Q: What does RPBE//rev-vdW-DF2 give for the reaction Ta(NH2)Br* → TaBr* + NH2* on N-terminated ε-TaN(10-11)?
A: The activation barrier from the adsorbed reactant is 0.67 eV.